Computed values

Within r2SCAN with HSE06 band edges, the Co_{Zn} defect in ordered Mg0.25Zn0.75Se (P-43m) (alloy with an ordered atomic arrangement) (remark: such peaks were too low in GaN; this method missed its lab check on levels) is found to have an emission peak if radiative (hole capture at charge -1) of 2.24 eV.